Calculated properties

LDA predicts that Ce-alloyed polar Pca2₁ HfO2 with Ce on 6.25% of cation sites (uniform switching with polar-spacer interchange, (001) film, ε_biax = +2%, one quasirandom Hf30Ce2O64 cell) (remark: not checked against measurements) has a ferroelectric switching barrier of 24.8 meV per formula unit, an energy of the polarization-reversed state with respect to the starting state, for a fixed dopant arrangement of 0.0 meV per formula unit and a spontaneous polarisation along c, taken as half the switched charge of 48.1 μC/cm².